Calculated properties

formula; symmetry; case; functional; remark; result
trigonal CoNi; P-3m1; (10-11) facet, 6.2 Å film; r2SCAN; -; "density of states within about 0.2 eV of the Fermi level 1.102 states/eV per atom; spin polarisation near the Fermi level -75.35 %; largest spin moment on one atom 2.058 μB"
monoclinic ZrAg5; C2/m; (1 0 0) facet, 13.1 Å film; HISS; -; density of states within about 0.2 eV of the Fermi level 0.414 states/eV per atom
Y6BS5; C2/m; (100) surface, 9.4 Å film; r²SCAN+SOC; -; density of states within about 0.2 eV of the Fermi level 0.400 states/eV per atom
Hf5In3; -; (110) film, about 11 Å thick ({100} on the underlying cubic axes), with Ga for the outermost In; HSE06; -; density of states within about 0.2 eV of the Fermi level 0.730 states/eV per atom
monoclinic Au3Ag2In2; C2/m; (1 0 0) facet, 5.9 Å film; r2SCAN; -; density of states within about 0.2 eV of the Fermi level 0.434 states/eV per atom
hexagonal Sc3RuAl3Sn2; P-62m; (10-10) facet, 18.0 Å film; vdW-DF-cx; -; density of states within about 0.2 eV of the Fermi level 0.436 states/eV per atom
tetragonal SrMgAgSn2; I-4m2; (1 0 0) facet, 11.5 Å film; r²SCAN+D3(BJ); -; density of states within about 0.2 eV of the Fermi level 0.288 states/eV per atom
hexagonal Y4ZnC2Bi; P-6m2; (11-20) facet, 3.6 Å film; HSE06; -; density of states within about 0.2 eV of the Fermi level 0.360 states/eV per atom
BaAuIn2Ge; I4mm; (100) surface, 7.0 Å film; HSE06; -; density of states within about 0.2 eV of the Fermi level 0.350 states/eV per atom
SrMgPdGe2; I-4m2; (100) surface, 4.3 Å film; PBEsol; doubtful; density of states within about 0.2 eV of the Fermi level 0.558 states/eV per atom
monoclinic W5Ag2; C2/m; (1 1 0) facet, 4.4 Å film; HISS; -; density of states within about 0.2 eV of the Fermi level 0.685 states/eV per atom
hexagonal Sc3CoAl3Sn2; P-62m; (10-10) facet, 12.0 Å film; vdW-DF3-opt1; -; density of states within about 0.2 eV of the Fermi level 0.570 states/eV per atom